DFT results

[r2SCAN+rVV10] HgAgKCl4 (space group P21/m, monoclinic): field gradient Vzz (Hg) = -24.1 ×10²¹ V/m², field gradient's asymmetry (Hg) = 0.68, quadrupole coupling size (Hg) = 226 MHz, highest NQR line (Hg) = 121 MHz
[r2SCAN meta-GGA] PtPd2Hf (space group I4/mmm, tetragonal): field gradient Vzz (Hf) = -2.50 ×10²¹ V/m², quadrupole coupling size (Hf) = 204 MHz, highest NQR line (Hf) = 43.6 MHz
[r2SCAN+rVV10] La4IrNSe2 (space group P2/m): field gradient Vzz (Ir) = 40.0 ×10²¹ V/m², field gradient's asymmetry (Ir) = 0.26, quadrupole coupling size (Ir) = 790 MHz, highest NQR line (Ir) = 400 MHz
[r2SCAN meta-GGA] Al6Au3La2 (space group P-62m, hexagonal): field gradient Vzz (Au) = -5.26 ×10²¹ V/m², field gradient's asymmetry (Au) = 0.03
[r2SCAN meta-GGA] AuFe2Sc5 (space group I4/mcm, tetragonal): field gradient Vzz (Au) = 3.97 ×10²¹ V/m², field gradient's asymmetry (Au) = 0.00, quadrupole coupling size (Au) = 52.5 MHz, highest NQR line (Au) = 26.3 MHz
[r2SCAN meta-GGA] CaPtZnSi2 (space group I-4m2): field gradient Vzz (Si) = 0.30 ×10²¹ V/m², field gradient's asymmetry (Si) = 0.48
[r2SCAN meta-GGA] Sr2GdOsO6 (space group P21/c): field gradient Vzz (Os) = 1.53 ×10²¹ V/m², field gradient's asymmetry (Os) = 0.62, quadrupole coupling size (Os) = 31.8 MHz, highest NQR line (Os) = 16.9 MHz
[r2SCAN meta-GGA] GaPt2BaGe (space group I4mm, tetragonal): field gradient Vzz (Pt) = 8.85 ×10²¹ V/m², field gradient's asymmetry (Pt) = 0.15